{"formula": "bilayer of GaSe-type GaInS2 (S-In-Ga-S from the bottom) on HfSe2 sliding from AbC AccA to AbC BaaB stacking", "case": "site order bottom to top, uppercase = anion, coherently strained layers", "xc": "rev-vdW-DF2", "remark": "not checked against measurements; sensitive to the choice of valence shells", "interlayer binding energy (in AbC AccA stacking) [meV/Å²]": 17.78, "activation energy for interlayer sliding from AbC AccA stacking [meV per unit cell]": 20.99, "sliding energy barrier per unit area out of AbC AccA stacking [meV Å⁻²]": 1.738, "energy barrier to sliding out of AbC BaaB stacking [meV per unit cell]": 7.96, "peak shear stress between the layers when sliding away from AbC AccA stacking [MPa]": 354}
{"formula": "bilayer of α-In2Se3-type Ga2Te3 (fourfold side down) on α-In2Se3-type Ga2Te3 (fourfold side up) sliding from AcBbA BaAcB to AcBbA CbBaC stacking", "case": "anion positions in capital letters, lowest atomic plane first", "xc": "rev-vdW-DF2", "remark": "not checked against measurements; rough, as the gap is nearly or fully closed; a layer's own planes slip at some shifts, so it may keep its form only by symmetry; sensitive to the choice of valence shells", "interlayer binding energy (in AcBbA CbBaC stacking) [meV/Å²]": 16.69}
{"formula": "5-layer stack of InSe in AbbA BccB AbbA BccB CaaC stacking", "case": "anion positions in capital letters, lowest atomic plane first", "xc": "DFT (LDA)", "remark": "not checked against measurements; the LDA lacks long-range dispersion", "binding energy per interface between layers [meV Å⁻²]": 10.19}